Calculated properties

Within DFT-HSE06, substitutional tungsten on the indium site in ZnGaInO4 (No. 10) (cations ordered, In site, first shell of 6 O with mean distance 2.19 Å, m_tot = 0 μB at q = +3 and 1 μB at q = +2) (remark: such values missed their lab check) is found to have a relaxation energy (charge +3, from the geometry of charge +2) of 1.09 eV, a Huang Rhys factor (charge +3, from the geometry of charge +2) of 51, an effective phonon energy (charge +3, along the +3/+2 configuration coordinate) of 17 meV, a relaxation energy (charge +2, from the geometry of charge +3) of 1.16 eV, a Huang Rhys factor (charge +2, from the geometry of charge +3) of 59 and an effective phonon energy (charge +2, along the +3/+2 configuration coordinate) of 16 meV.
Trihydrido(trimethylamine)aluminium adsorbed on methylated amorphous SiO2 with 2.8 Si-CH3/nm² and 1.4 OH/nm² (model of SiOCH) (1.45 nm² periodic slab model) was studied in HSE06-D3(BJ)//r2SCAN+rVV10 (remark: not checked against measurements; one patch of a glass that a learned potential made; the slab may have a lower form), where its molecular adsorption energy (negative if bound) equals -0.87 eV.
Within rev-vdW-DF2 on r2SCAN+rVV10 geometries, one Ne atom + pristine 1L-WSe2 (1H phase, no substrate) (remark: r2SCAN+rVV10 missed its lab check on the few such cases measured; partly strain, at r2SCAN+rVV10's lattice constant) is found to have an energy relative to the free gas (at the transition state for passing through) of 7.48 eV, a barrier to pass through the sheet from its physisorption well of 7.53 eV and a barrier from its well within the opening to the highest point of its way through of 0.23 eV.
An O atom (bonded to 1 In and 3 Zn at 1.91 to 2.26 Å) in amorphous phase of In-Ga-Zn-O with 1:1:2 cation stoichiometry (defect-free, melt-quenched sample 5) was studied in r2SCAN with semicore states (remark: such values missed their lab check; a learned potential made the glass), where its quadrupole coupling C_Q of ¹⁷O equals 2.39 MHz.